* isolated Hf adatom at a close-packed step edge of Al(100): r2SCAN+rVV10 (remark: the adatom is metastable, as it's lower once it enters or rearranges the surface) dNN(Al) at the step foot 2.65 Å, absolute value of the Hirshfeld magnetic moment at the step's foot 0.00 Bohr magnetons